Q: What does PBEsol give for Zn₂TeSe (Pmc2₁)?
A: The polycrystalline shear wave velocity is 2.133 km/s and the θD from elastic constants is 242.5 K.

Task: estimate the PBEsol result for SrCaH₄ (Pmc2₁).
Answer: polycrystalline shear wave velocity 3.246 km/s and θD from elastic constants 457.4 K

Task: estimate the SevenNet-0 (machine-learned potential) result for Zn2CdGa2GeO8 (Cm).
Answer: polycrystalline shear wave velocity 2.466 km/s and θD from elastic constants 365.7 K

Q: What does PET-OMat-S (machine-learned potential) give for Li₆VBr₇Cl (I4mm)?
A: The polycrystalline shear wave velocity is 1.973 km/s and the θD from elastic constants is 233.3 K.